DFT results

compound; symmetry; case; method; remark; formation energy E_f [eV]
cubic iron; Fm3̄m, No. 225; neutral Fe interstitial (Feᵢ), 27-atom cell, from the pure elements; GGA-PBEsol; doubtful: the cells may be in different spin or electronic states, so their differences needn't come from the stated change; 4.92